{"compound": "BeLi2Cl4", "space_group": "I-42m", "method": "GGA-PBEsol", "remark": "doubtful", "hole mass (harmonic mean over directions) [m_e]": 2.985}
{"compound": "ordered Ba0.75Sr0.25C2", "space_group": "C2", "method": "optB88-vdW", "remark": "doubtful", "hole mass (harmonic mean over directions) [m_e]": 4.277}
{"compound": "Lu2Ge2O7", "space_group": "C2/m", "method": "SCAN+rVV10", "remark": "doubtful", "hole mass (harmonic mean over directions) [m_e]": 2.593}
{"compound": "ordered In0.6Al0.4P0.4As0.6", "space_group": "R3m", "method": "r²SCAN", "hole mass (harmonic mean over directions) [m_e]": 0.184}